Calculated properties

compound & case & functional & remark & smallest-magnitude principal value of the ²⁷Al hyperfine tensor [MHz] & aluminum-27 A-tensor principal value ranked second by magnitude [MHz] & largest-magnitude principal value of the ²⁷Al hyperfine tensor [MHz] \\
\hline
corundum (aluminum oxide) & Ge substitutional on Al complexed with a missing O atom, charge -2, spin 1/2, about C1 symmetry, nucleus: Al with 5 O at 1.87 to 2.05 Å, 2.34 Å from the atom with the most spin & HSE06 & the isotropic part lacks core polarization & 33.4 & 34.6 & 46.1 \\